Computed values

Within rev-vdW-DF2//r2SCAN+rVV10, the reaction [C4H9O3P]H* + Mo(NtBu)2(NMe2)2 → [C4H9O3P]Mo(NtBu)2(NMe2)* + HNMe2 (Mo(NtBu)2(NMe2)2 = bis(tert-butylimido)bis(dimethylamido)molybdenum) at a full inhibitor layer of butylphosphonic acid (bound by BuPO3H2 + OH* → PC4H10O3* + H2O; 3.4 per nm²), less one molecule per cell, on amorphous SiO₂ with 4.1 OH/nm² (1.45 nm² cell) (remark: not checked against measurements; a lower path may exist; one patch of a glass that a learned potential made; the slab has a lower form; the top may be a constrained point on the way into the layer) is found to have a saddle-point energy relative to the isolated reactants of -0.52 eV.